Computed values

| Crystal | Symmetry | Case | Theory | Remark | Result |
|---|---|---|---|---|---|
| RuO3 | P6322 | - | DFT (r2SCAN) | - | energy of formation -0.8 eV/atom |
| cubic MgTe (magnesium telluride) | F-43m, No. 216 | temperature: 300, mass of: Mg, mass: 112.4 | Boltzmann equation in PET-MAD, on a structure that the potential relaxed and DFT didn't, with Mg's mass set to 112.4 | - | share of the lattice thermal conductivity that is tunnelling between modes at 300 K by the Boltzmann equation in a learned potential, with one element's mass changed 1.11 %; share of the heat-carrying phonons' scattering that is by four-phonon collisions at 300 K by the Boltzmann equation in a learned potential, with one element's mass changed 19.6 %; free path beyond which half of the heat is carried at 300 K by the Boltzmann equation in a learned potential, with one element's mass changed 115.4 nm; lattice thermal conductivity along a at 300 K by the Boltzmann equation in a learned potential, with one element's mass changed 9.57 W/(m K); lattice thermal conductivity along b at 300 K by the Boltzmann equation in a learned potential, with one element's mass changed 9.57 W/(m K); lattice thermal conductivity along c at 300 K by the Boltzmann equation in a learned potential, with one element's mass changed 9.57 W/(m K) |
| Y2CTe | R-3m | temperature: 300 | hybrid DFT (HSE06) | without scattering by electrons; metallic, and in good metals electrons carry most of the heat; the lattice part leaves out scattering by electrons, so may be too high | lattice thermal conductivity in its best direction at 300 K by the Boltzmann equation in HSE06 7.21 W/(m K); mean lattice thermal conductivity with one isotope of each element at 300 K by the Boltzmann equation in HSE06 6.05 W/(m K); lattice thermal conductivity along a at 300 K by the Boltzmann equation in HSE06 5.33 W/(m K); lattice thermal conductivity along b at 300 K by the Boltzmann equation in HSE06 5.33 W/(m K); lattice thermal conductivity along c at 300 K by the Boltzmann equation in HSE06 7.21 W/(m K) |
| YMg2In3 | Pmmm | - | DFT (PBEsol) | - | energy of formation -0.3 eV/atom |